{"formula": "corundum (Al2O3)", "case": "O-site F, defect charge of +1", "xc": "r²SCAN", "Bader charge of Al (mean over 2 atoms 1.9 Å from the defect's centre) [e]": 2.51, "Bader charge of Al (mean over 2 atoms 2.2 Å from the defect's centre) [e]": 2.51, "Bader charge of O (mean over 6 atoms 2.6 Å from the defect's centre) [e]": -1.67, "Bader charge of O (mean over 2 atoms 2.7 Å from the defect's centre) [e]": -1.67, "Bader charge of O (mean over 3 atoms 2.8 Å from the defect's centre) [e]": -1.67}